DFT results

[one-shot HSE06 on r2SCAN+rVV10 orbitals and geometries] unsupported (001) nanosheet comprising 6 cationic layers of orthorhombic Pca21-HfO2, polar axis c, 1×2 cell, with 2 × (OH⁻ added on the positive face and H⁺ added on the negative face), doped with 2 Nd for Hf and 1 O vacancy per 52 Å² cell, dopants in the middle layers (remark: not checked against measurements; the doped film is only metastable): solution energy (taking up hexagonal Nd2O3 and giving off monoclinic HfO2) = -0.120 eV per Nd